When MgBeSn2P4 in I-4 is calculated with r2SCAN, the optical dielectric constant calculated with r2SCAN is 9.18.

When CdAl4As4S in No. 8 is calculated with r2SCAN, the optical dielectric constant calculated with r2SCAN is 7.72.

We ran r2SCAN on NH4(HF)3F in No. 161 and found that its optical dielectric constant calculated with r2SCAN is 1.85.

When the scandium oxide ScO2 in No. 12 is calculated with r2SCAN, the optical dielectric constant calculated with r2SCAN is 4.47.